Al(CH3CH(CH2)CH3)2(EtCp) adsorbed on Al-terminated RuAl(100) by rev-vdW-DF2 -> change in zero-point vibrational energy (ZPVE) upon adsorption -0.09 eV, net Bader charge of the adsorbate -1.76 e, adsorption-induced work function change at a coverage of one adsorbate per 1.61 nm² -0.04 eV, highest unscaled harmonic adsorbate frequency ω_max 3049 1/cm
hydroxylated hexagonal La2O3(0001) (10.0 OH nm⁻²), reaction O-H* + O-Hf(NEtMe)3* → (O)2Hf(NEtMe)2* + HNEtMe (later ligand exchange; following O-H* + Hf(NEtMe)4 → O-Hf(NEtMe)3* + HNEtMe; the grafted Hf is bonded to one O and one OH of the surface), surface supercell of 1.20 nm² by HSE06-D3(BJ)//r2SCAN+rVV10 (remark: r2SCAN+rVV10 missed its lab check on barriers) -> barrier height 0.26 eV, activation energy of the reverse reaction starting from the adsorbed products 0.71 eV, overall activation energy, largest rise from any state to a later one, with desorption included 0.84 eV
alpha-AlF3 (R-3c), interstitial Mo by HSE06 (remark: a lower state may be missing; this method missed its lab check on levels) -> emission FWHM at room temperature for hole capture in charge state +1 0.82 eV
the gas-phase dissociative ionization e⁻ + Bi(OH)3 → Bi(OH)2⁺ + OH + 2 e⁻ by B2GP-PLYP-D3(BJ)//ωB97X-D3(BJ) (remark: not checked against measurements) -> 0 K thermochemical threshold energy 10.82 eV
SiO2/Si(001) structure after nitridation, O atom (bonded to 2 Si at 1.64 Å with an angle of 134°; 2.7 Å from the defect's centre; 0.2 Å into the amorphous SiO2 from the interface) at a regular Si-Si bond with added H (charge +1; 1.2 Å into the Si from the interface) in a stack by PBEsol ΔSCF on HSE06 geometries (remark: atoms' shifts narrowly missed their lab check; one small model of the interface) -> O 1s chemical shift from the average binding energy in the bulk-like region of the amorphous SiO2 in the absence of the defect -0.12 eV, initial-state (IS) core-level shift ΔEIS of O 1s, with the mean binding energy inside the defect-free amorphous SiO2 taken as zero 0.90 eV, final-state shift ΔEFS(O 1s) vs. the mean line inside a-SiO2 without the defect -1.02 eV
amorphous HfO2 surface with an OH density of 6.7 nm⁻², reaction O-H* + HfCp(NMe2)3 → O-Hf(C5H5)(NMe2)2* + HNMe2 (HfCp(NMe2)3 = (cyclopentadienyl)tris(dimethylamido)hafnium) at a full inhibitor layer of butanoic acid (bound by nPrCOOH + OH* → C4H7O2* + H2O; 5.0 per nm²), in-plane cell area 1.19 nm², pressure of the gas 10 Pa by transition-state theory on rev-vdW-DF2//r2SCAN+rVV10 (remark: not checked against measurements; from a constrained structure, not a true saddle; one patch of a glass that a learned potential made; with estimated vibrations) -> log10(k/s⁻¹) from the adsorbed state at 250 °C -78.0
trigonal yttrium oxyfluoride, molybdenum substitutional on yttrium by DD-RSH-CAM (remark: less sure for a partly filled d or f shell; the host's gap may be too wide) -> (0/−1) CTL above the VBM 5.86 eV, (0/−1) CTL below the CBM 2.66 eV, (−1/−2) CTL above the VBM 6.88 eV, (−1/−2) CTL below the CBM 1.64 eV
β-silicon nitride, nitrogen vacancy defect adjacent to a germanium substitutional on silicon, 3-coordinate N site, mean N–Si bond length 1.74 Å, spin-only moments 1 μB (charge -2) and 0 μB (charge -3), charge -3 in a higher-lying local minimum by r²SCAN (remark: such barriers missed their lab check, and real ones can be far lower) -> electron capture barrier Eb (classical, CCD, initial charge state q = -2) 0.01 eV, Marcus barrier height for electron trapping at the defect with charge -2 0.02 eV
intermediate of the Sc(OH)2(H2O)-NHSc(OH)2(H2O) + HF reaction (ScN cluster model, Sc–N cleavage, in water), 3 further explicit waters, etchant at 1 mol/L, a path on which the metal first binds the new group; at this point: with the bond whole and a new group other than water on the metal by B3LYP-D4/C-PCM -> Sc(central)–N(leaving) bond length 2.196 Å, Sc–F bond distance (new bond) 1.939 Å, ∠(new bond, bond to LG) 101 degrees
Pca2₁ Hf0.25Zr0.75O2, stress-free, one Zr24Hf8O64 SQS, most favourable unconstrained ferroelectric reversal path identified in a cell of 32 f.u. by PBEsol (remark: not checked against measurements; its saddle is one of uniform reversal) -> polarization reversal barrier 49.3 meV per formula unit
β-gallium(III) oxide, arsenic substitutional on oxygen, 3-coordinate O site, mean O–Ga bond length 1.87 Å, spin-only moments 0 μB (charge +1) and 1 μB (charge 0), charge 0 in a higher-lying local minimum by HSE06 (remark: one charge is never the lowest (negative U)) -> (+1/0) CTL above the VBM 3.69 eV, (+1/0) CTL below the CBM 0.52 eV
gaseous SiH(OiPr), name: hydrido(isopropoxo)silicon by ωB97M-V//ωB97X-D3(BJ) (remark: not checked against measurements) -> IP_ad 8.21 eV
V_Si near the HfO2/Si(001) interface, at a depth of 1.7 Å in the Si from interface 1, between its upper (001) surface and HfO2, site bound to 4 Si by TASK (remark: one site in one model; one charge is only metastable; includes a wider rearrangement of the stack; not converged with the cell's size; the same calculation in HSE06 missed its lab check) -> thermodynamic charge-state transition energy (+2/+1) from the top of the silicon valence band -0.22 eV, thermodynamic charge-state transition energy (+1/0) from the top of the silicon valence band 1.17 eV
(Ca, Hf)-codoped w-AlN with Ca on 16.7% and Hf on 16.7% of cation sites, stress-free, Al32Ca8Hf8N48 SQS supercell, one configuration by HSE06 -> basal-plane static dielectric constant at fixed strain 9.50, κ33 (static, fixed strain) 13.32
Si-N bond breaking by HF2⁻ (aqueous, SiO_xN_y cluster model Si(OSiH3)3-NHSiH3), extra explicit waters: 3, etchant: 1 M, mechanism: associative by ωB97M-V/SMD//B3LYP-D4 (remark: this method missed its lab check) -> Eel(product complex) − Eel(separated reactants) -104.8 kJ mol⁻¹
shorted FeCAP made of (001)-oriented Pca21 Hf0.5Zr0.5O2 and Al(111) electrodes, 8 cation planes thick, ordered alloy, fcc Al strained to fit the film, abrupt single-domain model, polarization counted from cubic fluorite, at the interface that the polarization points away from by r2SCAN+rVV10 (remark: not checked against measurements; the electrode is strained by up to 6.9%) -> interplanar distance from the film's interfacial cation layer to the nearest electrode plane 3.12 Å, interface-plane rumpling on the electrode side 0.22 Å, Bader charge per unit area of the electrode half nearer the interface 3.82 e/nm², mean Bader charge on the outermost oxygen atoms of the film -1.47 e, maximum vertical offset Δz of the film's O from its outermost cations (positive toward the electrode) 1.23 Å